We ran BEEF-vdW on rescaled rev-vdW-DF2 geometries on substitutional As on the Si site 0.6 Å below the Ni-terminated δ-Ni₂Si(100) surface (unit cell with b < a < c, As leaves the site during geometry optimization) (remark: the same calculation in rev-vdW-DF2 missed its lab check on pure metals; the clean slab may be magnetic) and found that its substitution energy E_sub with AsH₃ gas minus 3/2 H₂ as the As reservoir and solid Si as the Si reservoir is -0.91 eV.
When a single B dopant replacing a host atom 3.6 Å under the Cu(100) surface is calculated with RPBE on rescaled rev-vdW-DF2 geometries (remark: the same calculation in rev-vdW-DF2 missed its lab check on pure metals), the substitution energy E_sub with BH₃ gas minus 3/2 H₂ as the B reservoir and solid Cu as the Cu reservoir is 1.05 eV and the energy of the impurity at this site relative to the same kind of site 5.4 Å deep (negative means more stable here) is -0.01 eV.
When Al/Sc-terminated Al₃Sc(111) with one Al atom 4.9 Å below the surface replaced by Ru is calculated with RPBE on rescaled rev-vdW-DF2 geometries (remark: the same calculation in rev-vdW-DF2 missed its lab check on pure metals), the substitutional formation energy E_form (Ru supplied by solid ruthenium, Al removed to solid aluminum) is -0.17 eV.
We ran BEEF-vdW on rescaled rev-vdW-DF2 geometries on Ge in place of one Ru atom 4.2 Å below the Ru(0001) surface (remark: the same calculation in rev-vdW-DF2 missed its lab check on pure metals) and found that its substitutional formation energy E_form (Ge supplied by solid germanium, Ru removed to solid ruthenium) is 0.24 eV.